Computed values

Crystal & Space group & System & Method & Remark & Result \\
\hline
N_O in a-InGaZnO4 & - & - & DD-PBE0 & a learned potential made the glass; not checked against measurements, and a related check on crystals missed; a single hole may be bound too weakly & standard deviation over sites of the effective correlation energy U 0.54 eV \\
alpha-quartz SiO2 & P3_221 & germanium–boron defect pair (Ge_Si–B_Si), charge +1, spin 1, about C1 symmetry, nucleus: O with 1 B at 1.41 Å and 1 Si at 1.66 Å, 2.2 Å from the atom with the most spin & HSE & HSE06, which gave the structure, may spread the hole too far & ¹⁷O principal hyperfine coupling constant (smallest in magnitude) 1.24 MHz; intermediate-magnitude principal value of the ¹⁷O hyperfine tensor -3.02 MHz; ¹⁷O HFC principal value A_ii (greatest in magnitude) -79.5 MHz; core spin-polarisation contribution to A_iso(¹⁷O) 23.5 MHz \\
ferroelectric orthorhombic HfO2 & - & silver in an interstitial position & r2SCAN with HSE06 band edges & a lower state may be missing; the carriers may be the host's own; such peaks were too low in GaN & free-to-bound emission peak (radiative hole capture, initial q = -1) 3.13 eV \\